At the r2SCAN level, La$_{2}$Pd$_{3}$InGe$_{4}$ (space group P$\bar{4}$m2, No. 115) shows an absorptive part of the interband relative permittivity at 3 eV of 13 and an absorptive part of the interband relative permittivity at 5 eV of 8.0. At the r2SCAN level, Sc$_{5}$Ni$_{2}$Pt (space group I4/mcm, No. 140) shows an absorptive part of the interband relative permittivity at 0.5 eV of 73, an absorptive part of the interband relative permittivity at 0.75 eV of 56, an absorptive part of the interband relative permittivity at 1 eV of 35, an absorptive part of the interband relative permittivity at 1.25 eV of 29, an absorptive part of the interband relative permittivity at 1.5 eV of 21 and an absorptive part of the interband relative permittivity at 2 eV of 15. At the r2SCAN level, Y$_{3}$NiPd$_{2}$ (space group P2$_{1}$/m, No. 11) shows an absorptive part of the interband relative permittivity at 3 eV of 10 and an absorptive part of the interband relative permittivity at 5 eV of 6.6. At the r2SCAN level, Sc5Mg2Cu2In (space group P4/mbm) shows an absorptive part of the interband relative permittivity at 3 eV of 8.6 and an absorptive part of the interband relative permittivity at 5 eV of 9.3. According to r2SCAN, Mo2NiRh6 (space group C2/m) has an absorptive part of the interband relative permittivity at 3 eV of 26 and an absorptive part of the interband relative permittivity at 5 eV of 6.3. According to r2SCAN, AgPdSe$_{3}$ (space group C2/m, No. 12) has an absorptive part of the interband relative permittivity at 0.5 eV of 24, an absorptive part of the interband relative permittivity at 0.75 eV of 23, an absorptive part of the interband relative permittivity at 1 eV of 21, an absorptive part of the interband relative permittivity at 1.25 eV of 24, an absorptive part of the interband relative permittivity at 1.5 eV of 26 and an absorptive part of the interband relative permittivity at 2 eV of 14. According to r2SCAN, Mg$_{2}$AuZn (space group Cmcm, No. 63) has an absorptive part of the interband relative permittivity at 0.5 eV of 56, an absorptive part of the interband relative permittivity at 0.75 eV of 39, an absorptive part of the interband relative permittivity at 1 eV of 53, an absorptive part of the interband relative permittivity at 1.25 eV of 59, an absorptive part of the interband relative permittivity at 1.5 eV of 49 and an absorptive part of the interband relative permittivity at 2 eV of 24. At the r2SCAN level, Hf$_{5}$Ge$_{3}$P (space group P6$_{3}$/mcm, No. 193) shows an absorptive part of the interband relative permittivity at 0.5 eV of 41, an absorptive part of the interband relative permittivity at 0.75 eV of 29, an absorptive part of the interband relative permittivity at 1 eV of 30, an absorptive part of the interband relative permittivity at 1.25 eV of 26, an absorptive part of the interband relative permittivity at 1.5 eV of 23 and an absorptive part of the interband relative permittivity at 2 eV of 20. According to r2SCAN, Ni$_{2}$Cu$_{2}$Zn$_{7}$ (space group Imm2, No. 44) has an absorptive part of the interband relative permittivity at 0.5 eV of 61, an absorptive part of the interband relative permittivity at 0.75 eV of 38, an absorptive part of the interband relative permittivity at 1 eV of 34, an absorptive part of the interband relative permittivity at 1.25 eV of 29, an absorptive part of the interband relative permittivity at 1.5 eV of 27 and an absorptive part of the interband relative permittivity at 2 eV of 16. At the r2SCAN level, Ni$_{2}$Zn$_{3}$Sn$_{2}$ (space group P6$_{3}$/mmc, No. 194) shows an absorptive part of the interband relative permittivity at 3 eV of 14 and an absorptive part of the interband relative permittivity at 5 eV of 8.1. According to r2SCAN, Sc$_{4}$Ir$_{3}$Al$_{16}$ (space group P4/mmm, No. 123) has an absorptive part of the interband relative permittivity at 3 eV of 16 and an absorptive part of the interband relative permittivity at 5 eV of 9.9. At the r2SCAN level, Sr$_{4}$Pd$_{3}$Au (space group Pmm2, No. 25) shows an absorptive part of the interband relative permittivity at 0.5 eV of 16, an absorptive part of the interband relative permittivity at 0.75 eV of 20, an absorptive part of the interband relative permittivity at 1 eV of 21, an absorptive part of the interband relative permittivity at 1.25 eV of 17, an absorptive part of the interband relative permittivity at 1.5 eV of 15 and an absorptive part of the interband relative permittivity at 2 eV of 13. At the r2SCAN level, TaNb$_{5}$Ru$_{2}$ (space group I4/mmm, No. 139) shows an absorptive part of the interband relative permittivity at 0.5 eV of 79, an absorptive part of the interband relative permittivity at 0.75 eV of 68, an absorptive part of the interband relative permittivity at 1 eV of 52, an absorptive part of the interband relative permittivity at 1.25 eV of 45, an absorptive part of the interband relative permittivity at 1.5 eV of 50 and an absorptive part of the interband relative permittivity at 2 eV of 45. At the r2SCAN level, La$_{2}$Ni$_{3}$RhGa$_{4}$ (space group P$\bar{4}$m2, No. 115) shows an absorptive part of the interband relative permittivity at 0.5 eV of 84, an absorptive part of the interband relative permittivity at 0.75 eV of 60, an absorptive part of the interband relative permittivity at 1 eV of 43, an absorptive part of the interband relative permittivity at 1.25 eV of 24, an absorptive part of the interband relative permittivity at 1.5 eV of 17 and an absorptive part of the interband relative permittivity at 2 eV of 20. According to r2SCAN, Ni$_{4}$AuIn (space group F$\bar{4}$3m, No. 216) has an absorptive part of the interband relative permittivity at 0.5 eV of 79, an absorptive part of the interband relative permittivity at 0.75 eV of 41, an absorptive part of the interband relative permittivity at 1 eV of 33, an absorptive part of the interband relative permittivity at 1.25 eV of 29, an absorptive part of the interband relative permittivity at 1.5 eV of 25 and an absorptive part of the interband relative permittivity at 2 eV of 16. According to r2SCAN, Pt$_{5}$Zn$_{2}$Al (space group Pbam, No. 55) has an absorptive part of the interband relative permittivity at 3 eV of 11 and an absorptive part of the interband relative permittivity at 5 eV of 6.5. At the r2SCAN+rVV10 level, NiZr$_{2}$Se$_{6}$ (space group C2/m, No. 12) shows an absorptive part of the interband relative permittivity at 0.5 eV of 16, an absorptive part of the interband relative permittivity at 0.75 eV of 7.7, an absorptive part of the interband relative permittivity at 1 eV of 7.4, an absorptive part of the interband relative permittivity at 1.25 eV of 13, an absorptive part of the interband relative permittivity at 1.5 eV of 8.0 and an absorptive part of the interband relative permittivity at 2 eV of 7.1. At the r2SCAN level, MgCuAu₄ (space group C2/m, No. 12) shows an absorptive part of the interband relative permittivity at 3 eV of 6.9 and an absorptive part of the interband relative permittivity at 5 eV of 4.9. According to r2SCAN, PtBi$_{2}$S (space group R$\bar{3}$m, No. 166) has an absorptive part of the interband relative permittivity at 3 eV of 17 and an absorptive part of the interband relative permittivity at 5 eV of 4.0. At the r2SCAN level, NiRuP (space group P4/nmm, No. 129) shows an absorptive part of the interband relative permittivity at 0.5 eV of 67, an absorptive part of the interband relative permittivity at 0.75 eV of 40, an absorptive part of the interband relative permittivity at 1 eV of 31, an absorptive part of the interband relative permittivity at 1.25 eV of 29, an absorptive part of the interband relative permittivity at 1.5 eV of 25 and an absorptive part of the interband relative permittivity at 2 eV of 20. According to r2SCAN, CaHf$_{2}$Pd$_{9}$ (space group P4/mmm, No. 123) has an absorptive part of the interband relative permittivity at 0.5 eV of 17, an absorptive part of the interband relative permittivity at 0.75 eV of 23, an absorptive part of the interband relative permittivity at 1 eV of 10, an absorptive part of the interband relative permittivity at 1.25 eV of 5.4, an absorptive part of the interband relative permittivity at 1.5 eV of 8.9 and an absorptive part of the interband relative permittivity at 2 eV of 29. According to r2SCAN, SrNiZn$_{2}$ (space group R$\bar{3}$m, No. 166) has an absorptive part of the interband relative permittivity at 0.5 eV of 40, an absorptive part of the interband relative permittivity at 0.75 eV of 41, an absorptive part of the interband relative permittivity at 1 eV of 16, an absorptive part of the interband relative permittivity at 1.25 eV of 13, an absorptive part of the interband relative permittivity at 1.5 eV of 14 and an absorptive part of the interband relative permittivity at 2 eV of 11. At the r2SCAN level, Ho$_{3}$Rh$_{9}$Sn$_{3}$Si$_{2}$ (space group P$\bar{6}$2m, No. 189) shows an absorptive part of the interband relative permittivity at 3 eV of 11 and an absorptive part of the interband relative permittivity at 5 eV of 10. According to r2SCAN, Ti$_{5}$In$_{2}$C$_{3}$ (space group R$\bar{3}$m, No. 166) has an absorptive part of the interband relative permittivity at 3 eV of 15 and an absorptive part of the interband relative permittivity at 5 eV of 11.